Computed values

Compound; System; Theory; Remark; Result
the reaction cyclo[C(CH2CH3)(O)CHCCHCHCH]* → CH3CH2C(O)CHCCHCHCH* on Ru(0001); -; harmonic transition-state theory on optB88-vdW//rev-vdW-DF2; the same calculation in rev-vdW-DF2 missed its lab check on barriers; "log10 of the forward rate constant in s⁻¹ at 200 °C 4.0; log10 of the forward rate constant in s⁻¹ at 300 °C 5.6; log10 of the forward rate constant in s⁻¹ at 400 °C 6.7; 300 °C reverse rate constant, log10(k/s⁻¹) -0.8"
reaction Al(acac)(CH3)* → Al(acac)* + CH3* on Mo(110); acac: acetylacetonate; harmonic transition-state theory on optB88-vdW//rev-vdW-DF2; the same calculation in rev-vdW-DF2 missed its lab check on barriers; "log10 of the forward rate constant in s⁻¹ at 200 °C 1.2; log10 of the forward rate constant in s⁻¹ at 300 °C 3.1; log10 of the forward rate constant in s⁻¹ at 400 °C 4.5; common logarithm of the rate constant of the back reaction in s⁻¹ per site, at 300 °C and unit coverages 5.2"